Simulation summary

compound  space group  functional  result
BiMgSrH  P4/nmm, no. 129  r²SCAN  electron effective mass in the ab plane 0.39 m0; electron effective mass along c 0.29 m0
C6H16Ag2Cl4N2  P2_1/c, no. 14  r²SCAN+rVV10  electron effective mass along c 0.74 m0; conduction-band effective mass along b 0.87 m0; effective electron mass along a* 1.2 m0
C24H16O4  C2, no. 5  r²SCAN+rVV10  conduction-band effective mass along b 4.5 m0; effective mass m_n* for electrons 2° away from [10−1] 5.5 m0; m_e* (23° from a*) 9.3 m0
Tl2AgPaTe4  P2/m  r²SCAN+rVV10  effective mass m_n* for electrons 2° away from [101] 3.4 m0; conduction-band effective mass along b 5.2 m0; effective mass m_n* for electrons 11° away from [10−1] 13 m0